monoclinic Cs2W(O2)4 (P21/c)
functional: r2SCANh
theoretical band gap: 3.8 eV

monoclinic Ca3CoNb2O9 (P21/c)
functional: r2SCAN
theoretical band gap: 1.5 eV

Na2Ni3O5 (P-1)
functional: HSE06
theoretical band gap: 1.8 eV

tetragonal AgIn3As2S2 (P-4m2)
functional: r2SCAN+rVV10
theoretical band gap: 0.2 eV